Crystal & Symmetry & Case & Method & Remark & Formation energy from the elements [eV atom⁻¹] & experimental value \\
\hline
NbWSSe3 & P3m1, trigonal & - & PBE+D3(BJ) & - & -0.78 & - \\
ordered GaTa0.5Nb0.5O4 & I-42d, tetragonal & - & PBEsol & - & -2.38 & - \\
Sc-Nb-Re compound ScNb3Re2 & Imm2, orthorhombic & - & r2SCAN & - & -0.18 & - \\
ordered SnTe0.125S0.375Se0.5 & - & isolated sheet & LDA & - & -0.32 & - \\
La2B3C & Amm2, orthorhombic & - & PBEsol & - & 0.35 & - \\
Ta2C (tantalum carbide) & R-3m, rhombohedral & - & r2SCAN+SOC & doubtful: it includes the strain energy of another functional's geometry & -0.58 & Ta2C (P-3m1): formation enthalpy = -51 kcal/mol (298 K) \\
MgGeO3 & C2/m, monoclinic & - & PBEsol & - & -2.11 & MgGeO3 (phase not stated): formation enthalpy = -1208.3 kJ/mol (298 K) \\
WMoO6 & Pmn21 & sheet, 1 layer & r2SCAN+rVV10 & - & -2.14 & - \\